Electrons in FeSi4P4 in P1, triclinic was studied in r2SCAN + SOC (remark: The undoped crystal's own electrons and holes change the coefficient by 10 μV/K or more up to 10¹⁸ per cm³ at 900 K, and the second set's often at heavier doping and lower temperature too. Those values hang on the gap, and on giving electrons and holes the same relaxation time. r2SCAN usually makes a gap too narrow. HSE06 gives these bands a gap of 1.76 eV), where its S at carrier concentration 1e+18 cm⁻³ and T = 600 K equals -645 μV K⁻¹, its S at carrier concentration 1e+19 cm⁻³ and T = 600 K equals -447 μV K⁻¹, its S at carrier concentration 1e+20 cm⁻³ and T = 600 K equals -255 μV K⁻¹ and its S at carrier concentration 1e+21 cm⁻³ and T = 600 K equals -100 μV K⁻¹. Within DFT-r2SCAN, La2YSbO7 in Imma, orthorhombic (at 300 K) is found to have a 3rd-order/2nd-order force ratio in percent for thermal displacements with classical statistics of 15, a percent of heat-carrying phonon scattering due to four-phonon processes of 14 and a percent of lattice heat conduction due to interband phonon tunneling of 19. Within DFT-r2SCAN, ZnAlCr4S8 in F-43m is found to have a ΔHf of -1.1 eV/atom. Within r2SCAN+rVV10 and r2SCAN, C3H4KN7O in P2_1, monoclinic is found to have a C46 of 4.3 GPa. Within DFT-r2SCAN, scandium carbonate (Sc2(CO3)3) in I2_13, cubic (remark: has imaginary modes) is found to have a min. phonon freq. (imag. as negative) of -150 1/cm and a phonon cut-off frequency ν_max of 1631 1/cm. Within DFT-r2SCAN, Co2MnSe4 in C2/m, monoclinic is found to have a root-mean-square displacement of cobalt atoms along a at 298 K of 0.084 angstrom, a square root of the b-axis mean-square displacement of Co at 298 K of 0.074 angstrom, a 298 K rms displacement ⟨u_c²⟩^(1/2) of cobalt atoms of 0.071 angstrom, a root-mean-square displacement of manganese atoms along a at 298 K of 0.093 angstrom, a square root of the b-axis mean-square displacement of Mn at 298 K of 0.100 angstrom and a 298 K rms displacement ⟨u_c²⟩^(1/2) of manganese atoms of 0.102 angstrom. Within r2SCAN and r2SCAN+rVV10, CH2HgN5 in P2_1/c, monoclinic is found to have a static εr of 6. Within HSE06 + SOC, electrons in BaMg(CO3)2 in R-3m is found to have a (PF/τ)_max (300 K, abs(S) ≥ 100 μV/K) of 6.6 ×10¹⁰ W/(m K² s). CdPtF6 in R-3, rhombohedral was studied in DFT-r2SCAN, where its distance to the convex hull equals 0.0 meV atom⁻¹, its E_coh per atom equals 3.43 eV/atom, its mass density equals 6.34 g/cm³ and its formation enthalpy with spin-orbit coupling equals -1.941 eV/atom. In the lab, it shows a density of 6.28 g/cm³ (LiSbF6 type, powder). Within DFT-r2SCAN, SrRu3O9 in P2_1/m, monoclinic (at 600 K) is found to have a 3rd-order/2nd-order force ratio in percent for thermal displacements with classical statistics of 24, a percent of heat-carrying phonon scattering due to four-phonon processes of 11 and a percent of lattice heat conduction due to interband phonon tunneling of 23. Within DFT-r2SCAN, Zn2InPN4 in Pmn2_1, orthorhombic is found to have a per-axis u_rms of In at T = 0 K of 3.3 pm and a per-axis u_rms of In at room temperature of 6.6 pm. Within DFT-r2SCAN, chalcopyrite BeSnP2 (at 600 K) is found to have a 3rd-order/2nd-order force ratio in percent for thermal displacements with classical statistics of 22, a percent of heat-carrying phonon scattering due to four-phonon processes of 15 and a percent of lattice heat conduction due to interband phonon tunneling of 1. Within r2SCAN and HSE06, GdMoO4Br in P-1 is found to have a highest polar longitudinal optical phonon frequency of 980 1/cm. Within DFT-r2SCAN, LaYCu2O2Te2 in P4mm, tetragonal is found to have a volume per atom of 20 Å³/atom. distorted inverse spinel lithium copper vanadate was studied in DFT-r2SCAN (remark: without LO-TO splitting), where its ω_max(Γ) equals 888 1/cm. Within DFT-r2SCAN, 3R β-copper thiocyanate in R3m, rhombohedral is found to have a phonon cut-off frequency ν_max of 2207 1/cm, a highest zone-center longitudinal optical phonon frequency of 2207 1/cm, an average phonon frequency ⟨ω⟩ of 425 1/cm, a first-moment Debye temperature of 815 K, a width of the largest phonon bandgap of 1386 1/cm and a vibrational zero-point energy of 79.0 meV atom⁻¹. BaNd2O4 in Pnma, orthorhombic was studied in DFT-r2SCAN, where its √⟨u²⟩ per Cartesian component for Ba at 298 K equals 0.088 angstrom, its √⟨u²⟩ per Cartesian component for Nd at 298 K equals 0.071 angstrom and its √⟨u²⟩ per Cartesian component for O at 298 K equals 0.092 angstrom. Electrons in KAl(BH4)4 in Fddd was studied in r2SCAN + SOC, where its S at carrier concentration 1e+18 cm⁻³ and T = 300 K equals -625 μV K⁻¹, its S at carrier concentration 1e+19 cm⁻³ and T = 300 K equals -427 μV K⁻¹, its S at carrier concentration 1e+20 cm⁻³ and T = 300 K equals -236 μV K⁻¹ and its S at carrier concentration 1e+21 cm⁻³ and T = 300 K equals -85 μV K⁻¹. Within HSE06 + SOC, CdGa4Sb4Se in R3m, rhombohedral is found to have a thermoelectric power of the undoped crystal parallel to the a axis at room temperature of -327 μV K⁻¹, a thermoelectric power of the undoped crystal parallel to the a axis at 600 K of -225 μV K⁻¹, a thermoelectric power of the undoped crystal parallel to the a axis at 900 K of -205 μV K⁻¹, an intrinsic c-axis thermopower at room temperature of -1071 μV K⁻¹, an intrinsic c-axis thermopower at 600 K of -570 μV K⁻¹ and an intrinsic c-axis thermopower at 900 K of -430 μV K⁻¹. CaNi4O8 in R-3m was studied in r2SCAN+U (remark: without LO-TO splitting), where its ω_max(Γ) equals 655 1/cm. Ca3InAs2N in Immm, orthorhombic was studied in r2SCAN + SOC (remark: The undoped crystal's own electrons and holes change the coefficient by 10 μV/K or more up to 10¹⁹ per cm³ at 300 K, up to 10²⁰ at 600 K and up to 10²⁰ at 900 K, and the second set's often at heavier doping and lower temperature too. Those values, of which some even have their sign reversed, hang on the gap, and on giving electrons and holes the same relaxation time. r2SCAN usually makes a gap too narrow. HSE06 gives these bands a gap of 0.02 eV), where its ratio of c-axis electrical conductivity to relaxation time at room temperature without doping equals 0.84 ×10¹⁸ per Ω m s, its ratio of c-axis electrical conductivity to relaxation time at 600 K without doping equals 2.3 ×10¹⁸ per Ω m s and its ratio of c-axis electrical conductivity to relaxation time at 900 K without doping equals 4.6 ×10¹⁸ per Ω m s. Sr6Ni5O15 in R32, rhombohedral was studied in r2SCAN+U, where its mean coefficient of linear thermal expansion at 1000 K equals 13.6 ppm/K. CdZnS2 in Pmc2_1, orthorhombic was studied in DFT-r2SCAN, where its αa (300 K) equals 7.4 ppm/K, its b-axis CTE at room temperature equals 6.6 ppm/K and its αc(300 K) equals 5.0 ppm/K. ScIn3S6 in R3 (at 300 K) was studied in DFT-r2SCAN, where its wavenumber below which modes carry 50% of the heat in a polycrystal with 100 nm grains equals 51 1/cm and its wavenumber below which modes carry 90% of the heat in a polycrystal with 100 nm grains equals 126 1/cm. MgIn2Te2Se2 in C2, monoclinic was studied in r2SCAN and r2SCAN+rVV10, where its largest electro-optic tensor element rij equals 6.29 pm/V, its maximum electro-optic figure of merit n³r equals 118 pm/V and its largest n³r divided by the dielectric constant along the field equals 11.8 pm/V. MgSnSb2 in I-42d, tetragonal was studied in r2SCAN+rVV10, where its vibrational free energy at 50 K equals 25 meV atom⁻¹, its vibrational free energy at 100 K equals 19 meV atom⁻¹, its vibrational free energy at 200 K equals -7 meV atom⁻¹, its vibrational free energy at 298 K equals -43 meV atom⁻¹, its vibrational free energy at 600 K equals -199 meV atom⁻¹ and its vibrational free energy at 1000 K equals -464 meV atom⁻¹. Ba3CrO6 in Cmc2_1, orthorhombic was studied in DFT-r2SCAN, where its Kurtz–Perry effective second-harmonic generation coefficient dKP equals 18.2 pm/V, its maximum SHG coefficient d for parallel pump and harmonic polarizations equals 38.8 pm/V and its Miller's rule coefficient Δ equals 0.682 pm/V. Within r2SCAN+rVV10, CuTeSeCl in P2_1/c, monoclinic is found to have a root-mean-square displacement of copper atoms along a at 298 K of 0.119 angstrom, a square root of the b-axis mean-square displacement of Cu at 298 K of 0.146 angstrom, a 298 K rms displacement ⟨u_c²⟩^(1/2) of copper atoms of 0.158 angstrom, a root-mean-square displacement of tellurium atoms along a at 298 K of 0.116 angstrom, a square root of the b-axis mean-square displacement of Te at 298 K of 0.128 angstrom and a 298 K rms displacement ⟨u_c²⟩^(1/2) of tellurium atoms of 0.130 angstrom. Within DFT-r2SCAN, YHSe in P-6m2 is found to have a Raman shift Δν̃ of the most intense peak of 183 1/cm, an area percentage of the strongest Raman peak of 97, an absolute Raman efficiency of the dominant peak of 150 ×10⁻⁹ per cm per sr, a Raman scattering efficiency dS/dΩ summed over all modes of 160 ×10⁻⁹ per cm per sr and an average electronic dielectric constant of 7.81. rhombohedral iron trifluoride in R-3c, rhombohedral was studied in r2SCAN+U, where its average phonon frequency of the Fe atoms equals 281 1/cm and its average phonon frequency of the F atoms equals 299 1/cm. Within r2SCAN+U, Ba3MnSn2O9 in P-3m1, trigonal (at 600 K) is found to have a median MFP of heat-carrying phonons of 21 nm, a thermal-conductivity-weighted median phonon group velocity of 3.3 km s⁻¹ and a median lifetime of the phonons responsible for heat conduction of 5.7 ps. SrAs in P-62m, hexagonal was studied in r2SCAN and r2SCAN+rVV10, where its largest electro-optic tensor element rij equals 0.38 pm/V, its maximum electro-optic figure of merit n³r equals 5.67 pm/V and its largest n³r divided by the dielectric constant along the field equals 0.61 pm/V.